- AgCu2SbSe4 in I-42m: HSE06 with spin–orbit coupling undoped Seebeck coefficient (a, 300 K) -355 μV/K, undoped Seebeck coefficient (a, 600 K) -172 μV/K, undoped Seebeck coefficient (a, 900 K) -103 μV/K, undoped Seebeck coefficient (c, 300 K) -364 μV/K, undoped Seebeck coefficient (c, 600 K) -173 μV/K, undoped Seebeck coefficient (c, 900 K) -81 μV/K
- Ag2HgIrF8 in P2/m: r²SCAN field gradient Vzz (Ag) 3.47 ×10²¹ V/m², field gradient's asymmetry (Ag) 0.05, field gradient Vzz (Hg) -39.4 ×10²¹ V/m², field gradient's asymmetry (Hg) 0.75, quadrupole coupling size (Hg) 369 MHz, highest NQR line (Hg) 201 MHz
- Ti₂Mn₃Si in P6₃/mmc, #194: r²SCAN with spin–orbit coupling magnetic anisotropy constant 0.042 MJ/m³, magnetic anisotropy energy 0.0070 meV per magnetic atom
- RhPt₃Sb₈ in R3̄, #148: r²SCAN field gradient Vzz (Pt) -5.79 ×10²¹ V/m², field gradient's asymmetry (Pt) 0.19
- Ta6Nb5 in C2/m: r²SCAN width of hyperbolic range 0.00 eV
- V₃Mn₂Al₂ in R3̄m, #166: r²SCAN with spin–orbit coupling orbital moments (spins along c, Mn) 0.009 μB, orbital moments (spins along a, Mn) 0.014 μB
- IrGa₂ in Cmcm, #63, free holes: HSE06 with spin–orbit coupling Seebeck coefficient at 600 K (doping 1e+21 per cm³) 1 μV/K
- Ba3AlP3 in Cmce: HSE06 with spin–orbit coupling undoped Seebeck coefficient with scattering by density of states (600 K) -866 μV/K
- Ca₅Si₂P in I4/mcm, #140: r²SCAN nearest neighbours (Si–Si) 2.45 Å, nearest neighbours (Ca–Si) 3.05 Å, nearest neighbours (Ca–P) 3.18 Å
- Mg₃AuGa₃ in C2/m, #12: r²SCAN field gradient Vzz (Au) -19.0 ×10²¹ V/m², field gradient's asymmetry (Au) 0.72, quadrupole coupling size (Au) 252 MHz, highest NQR line (Au) 136 MHz
- CdSnSbP in Cc, #9: r²SCAN+rVV10 rms displacement at 298 K (Cd, a) 0.134 Å, rms displacement at 298 K (Cd, b) 0.134 Å, rms displacement at 298 K (Cd, c) 0.138 Å, rms displacement at 298 K (Sn, a) 0.110 Å, rms displacement at 298 K (Sn, b) 0.110 Å, rms displacement at 298 K (Sn, c) 0.105 Å
- Zr₃CoN in Cmcm, #63: r²SCAN with spin–orbit coupling magnetic anisotropy constant 0.011 MJ/m³, magnetic anisotropy energy 0.0055 meV per magnetic atom